Calculated properties

| Compound | Symmetry | System | Method | Remark | ²⁹Si isotropic hyperfine coupling constant [MHz] | Anisotropic ²⁹Si hyperfine constant b (A∥ = a + 2b) [MHz] |
|---|---|---|---|---|---|---|
| Si | - | Sn(Si)–Vac(Si) center, charge +1, spin 1/2, about C2h symmetry, nucleus: Si with 4 Si at 2.36 to 2.39 Å, 3.92 Å from the atom with the most spin, mean of 2 alike | hybrid DFT (HSE06) | sensitive to the k-mesh; the isotropic part lacks core polarization | -8.78 | -2.08 |
| 4H-SiC | - | W(Si), 4H polytype, charge +1, spin 1/2, on the quasi-cubic site of Si, about Cs symmetry, nucleus: Si with 4 C at 1.88 to 1.91 Å, 3.17 Å from the atom with the most spin, mean of 2 alike | r²SCAN on HSE06 geometries | the isotropic part lacks core polarization | -19.8 | -1.12 |
| beta-Si3N4 | P63/m | vacancy of N next to a vacancy of Si, charge +1, spin 1, on the N site with 3 Si at a mean 1.73 Å, about C1 symmetry, nucleus: Si with 4 N at 1.70 to 1.75 Å, 1.7 Å from the atom with the most spin | r²SCAN on HSE06 geometries | the isotropic part lacks core polarization | 14.0 | -0.78 |
| low quartz (SiO2) | - | F(O)–P(Si) center, charge -1, spin 1/2, about C1 symmetry, nucleus: Si with 4 O at 1.59 to 1.63 Å, 4.38 Å from the atom with the most spin | PBEsol on HSE06 geometries | this charge is never the stable one; the isotropic part lacks core polarization | -42.6 | -1.56 |